Calculations on KLi2AsBr6 (R-3, rhombohedral) with r2SCAN meta-GGA yield a hole mass (harmonic mean over directions) of 2.426 m_e.
With r2SCAN+rVV10, we obtain for a Mn-on-Fe substitution (MnFe) in iron(III) fluoride (I4_1/amd, tetragonal) (1-in-8 replacement) a net spin moment of the cell of 1 μB and a largest spin moment on one atom of 4.150 μB.
With HSE03, we obtain for a two-dimensional crystal of NbCoTe2 (P3m1, trigonal) (1 ML) (remark: doubtful) an ionization energy of 5.2 eV.
Calculations on a neutral Nb interstitial in Nb10Si7 (P-31m) (34-atom cell) with r2SCAN meta-GGA yield a largest shift of a host atom of 0.248 Å.
Calculations on a thin (111)-oriented layer of Rb2ZrBr6 (ca. 12 Å thick, in the ordered crystal's own setting) with HISS yield a calculated band gap of 4.5 eV.
Calculations on AlSeCl (P3m1, trigonal) with PET-MAD-S 1.6+D3(BJ) (machine-learned potential) yield a volume of 26 Å³/atom.
With r2SCAN meta-GGA, we obtain for neutral interstitial Xe (Xe_i) in ZrPtAl (P-62c, hexagonal) (36-atom host supercell) a largest shift of a host atom of 1.257 Å.
Calculations on a Sc-on-Ca substitution (ScCa) in rock-salt calcium oxide (Fm-3m, cubic) (12.5% Sc-doped) with r2SCAN meta-GGA yield a lattice constant a of 4.738 Å, a mean distance from the doped site to its 6 nearest neighbours of 2.262 Å and a change in volume per atom of -3.490 %.